crystal	symmetry	case	theory	calculated VBM–CBM gap [eV]	experimental value
K2PtSeS	Pmmm, #47	under biaxial strain of -1.6% in the (001) plane	PBE0@PBE	2.8	-
ScBN2	Pna21, #33	-	B3LYP	3.4	-
InBAsSb	Pmm2, #25	under biaxial strain of -1% in the (001) plane	PBE+D3	0.0	-
ordered InSe0.75S0.25	P3m1, #156	-	PBE0@PBE	1.7	-
ordered NaCl0.8Br0.2	R-3m, #166	-	PBE0	6.3	-
double perovskite Ba2FeWO6	Fm-3m, #225	-	LAK	0.0	-
3R-tungsten disulphide	-	-	GW (G₀W₀@PBE)	1.3	optical gap 2.07 eV (3R)
PbTi2SnO6	P4/mmm	-	DFT-PBEsol	1.0	-